| formula | space group | system | method | remark | result |
|---|---|---|---|---|---|
| cubic Mg₂VO₄ | Fd-3m | lead-for-vanadium substitution (Pb_V), sublattice concentration 1/4 | r2SCAN+SOC | - | density of states within about 0.4 eV of the Fermi level 0.230 states/eV per atom; net spin moment of the cell 2.558 μB; largest spin moment on one atom 0.941 μB; largest orbital moment on one atom, in size 0.025 μB |
| orthorhombic Sc₄CdAg | Cmmm | - | r2SCAN-L | - | density of states within about 0.4 eV of the Fermi level 1.407 states/eV per atom |
| orthorhombic Ti₄NiAgAl₆ | Imm2 | neutral antisite silver on the titanium sublattice (Ag_Ti) (next to 8 Al, 2 Ni and 2 Ti), calculated in a cell of 24 atoms | HSE06 hybrid DFT | - | density of states within about 0.4 eV of the Fermi level 0.489 states/eV per atom |
| monoclinic Zr₄Ta₂Si₃C₂ | C2 | - | HSE06 hybrid DFT | - | density of states within about 0.4 eV of the Fermi level 0.316 states/eV per atom; energy of mixing from Zr4Ta2C5 and Zr4Ta2Si5 in the C2/m structure 213.8 meV/atom |
| monoclinic TaPt₂Se₅Te | Cm | - | r2SCAN+D3(BJ) | - | density of states within about 0.4 eV of the Fermi level 0.260 states/eV per atom |
| A15 Ti3Ir | Pm-3n | Zn substituting for Ti, 16.7% Zn | r2SCAN meta-GGA | - | density of states within about 0.4 eV of the Fermi level 0.996 states/eV per atom |
| L12 TaIr3 | Pm-3m | Ag substituting for Ir, 1 in 24 | DFT (PBEsol) | - | density of states within about 0.4 eV of the Fermi level 0.400 states/eV per atom |
| triclinic MoVS₃Se | P1 | niobium-for-molybdenum substitution (Nb_Mo) (next to 4 S and 2 Se), sublattice concentration 1/4 | TASK | - | density of states within about 0.4 eV of the Fermi level 0.293 states/eV per atom; spin polarisation near the Fermi level -44.33 %; net spin moment of the cell 4.199 μB; largest spin moment on one atom 1.259 μB |
| monoclinic La₂Pt₂Ge₃ | P2₁/m | yttrium-for-lanthanum substitution (Y_La) (9-fold site), sublattice concentration 1/8 | HSE06 hybrid DFT | - | density of states within about 0.4 eV of the Fermi level 0.287 states/eV per atom |
| WMo2O8 | - | neutral O vacancy (2-fold site) in a sheet, 33-atom cell | DFT (PBEsol) | - | density of states within about 0.4 eV of the Fermi level 0.285 states/eV per atom |
| monoclinic LaSc₃Al₈ | Cm | hafnium-for-scandium substitution (Hf_Sc) (next to 12 Al, 3 La and 1 Sc), sublattice concentration 1/9 | HSE06 hybrid DFT | - | density of states within about 0.4 eV of the Fermi level 0.422 states/eV per atom |
| La2Ru3Fe | R-3m | Ba substituting for La, 1 in 8 | r2SCAN meta-GGA | - | density of states within about 0.4 eV of the Fermi level 0.934 states/eV per atom; spin polarisation near the Fermi level -17.13 %; net spin moment of the cell 9.872 μB; largest spin moment on one atom 2.863 μB |
| cubic K₂HfNbO₆ | Fm-3m | cesium-for-potassium substitution (Cs_K), sublattice concentration 1/8 | r2SCAN+SOC | - | density of states within about 0.4 eV of the Fermi level 0.528 states/eV per atom |
| monoclinic Ta₃Nb₂W₅ | P2/m | - | HISS | - | density of states within about 0.4 eV of the Fermi level 0.658 states/eV per atom |
| Mg3RhPd2Ga3 | P-62m | Ca substituting for Mg, 1 in 9 | r2SCAN+SOC | - | density of states within about 0.4 eV of the Fermi level 0.344 states/eV per atom |
| monoclinic Y₄HfZrAs₅P | Cm | - | DFT-LDA | - | density of states within about 0.4 eV of the Fermi level 0.303 states/eV per atom |
| Ba2Fe2OS2F2 | I4/mmm | neutral S vacancy, 36-atom cell | r2SCAN+rVV10 | - | density of states within about 0.4 eV of the Fermi level 0.102 states/eV per atom; spin polarisation near the Fermi level -97.85 %; net spin moment of the cell 30 μB; largest spin moment on one atom 3.352 μB |
| La2Pd7PtAl6 | Pm | - | DFT (PBEsol) | - | density of states within about 0.4 eV of the Fermi level 0.481 states/eV per atom; energy of mixing from LaPt4Al3 and LaPd4Al3 in the R-3m structure 8.377 meV/atom |
| orthorhombic MnRh₆Al₅ | Cmmm | - | DFT-LDA | - | density of states within about 0.4 eV of the Fermi level 0.267 states/eV per atom; spin polarisation near the Fermi level 13.69 %; largest spin moment on one atom 3.695 μB |
| orthorhombic NbRuCoAg | Pmmm | - | WC | - | density of states within about 0.4 eV of the Fermi level 0.709 states/eV per atom; largest spin moment on one atom 0.759 μB |
| tetragonal ScRh₂Pt | P4/mmm | silver-for-rhodium substitution (Ag_Rh), with 25% silver | r2SCAN meta-GGA | - | density of states within about 0.4 eV of the Fermi level 0.726 states/eV per atom |
| A15 trimolybdenum silicide | Pm-3n | rhenium-for-silicon substitution (Re_Si), sublattice concentration 1/8 | rev-vdW-DF2 | - | density of states within about 0.4 eV of the Fermi level 0.596 states/eV per atom |
| tetragonal V₂MoSi | P4₂/mmc | neutral vacancy on the silicon sublattice (v_Si), calculated in a cell of 32 atoms | DFT (PBEsol) | doubtful: the average over energy may be far from the value at the Fermi level itself, and can even change the other way | density of states within about 0.4 eV of the Fermi level 0.956 states/eV per atom |
| hexagonal MgAg₆Al | P-6m2 | neutral interstitial nitrogen atom (Nᵢ), calculated in a cell of 24 atoms | HSE06 hybrid DFT | - | density of states within about 0.4 eV of the Fermi level 0.232 states/eV per atom |
| Ru2Pt3 | R-3m | - | DFT (PBEsol) | - | density of states within about 0.4 eV of the Fermi level 1.056 states/eV per atom |
| Y6SbP2Se3 | P-1 | Br substituting for P, 1 in 6 | HISS | - | density of states within about 0.4 eV of the Fermi level 0.286 states/eV per atom |
| tetragonal Sc₄HfN₄ | I4/m | - | OFR2 | - | density of states within about 0.4 eV of the Fermi level 0.328 states/eV per atom |
| tetragonal IrCo₃Ag₃Cu | P-4m2 | - | DFT (PBEsol) | - | density of states within about 0.4 eV of the Fermi level 1.047 states/eV per atom; spin polarisation near the Fermi level -62.82 %; largest spin moment on one atom 1.824 μB |
| tetragonal Sc₃TaPt₁₂ | P4/mmm | - | DFT (PBEsol) | - | density of states within about 0.4 eV of the Fermi level 0.436 states/eV per atom |
| tetragonal spinel copper(II) chromite | - | nickel-for-copper substitution (Ni_Cu), sublattice concentration 1/4 | optPBE-vdW | doubtful: the cells may differ in a second way, such as a distortion that only some of them made, so their differences needn't come from the stated change | density of states within about 0.4 eV of the Fermi level 0.511 states/eV per atom; spin polarisation near the Fermi level 98.62 % |
| tetragonal Ca₂Pt₄GaSi₃ | P-4m2 | neutral interstitial hydrogen atom (Hᵢ), calculated in a cell of 40 atoms | N12 | - | density of states within about 0.4 eV of the Fermi level 0.479 states/eV per atom |
| tetragonal HfMoGa₆ | P4/mmm | - | DFT (PBEsol) | - | density of states within about 0.4 eV of the Fermi level 0.416 states/eV per atom |